Simulation summary

- Sc2WO6 in P42/mnm, electrons: r2SCAN+SOC Seebeck coefficient (1e+18 cm⁻³ doping, 600 K) -730 μV/K, Seebeck coefficient (1e+19 cm⁻³ doping, 600 K) -532 μV/K, Seebeck coefficient (1e+20 cm⁻³ doping, 600 K) -334 μV/K, Seebeck coefficient (1e+21 cm⁻³ doping, 600 K) -140 μV/K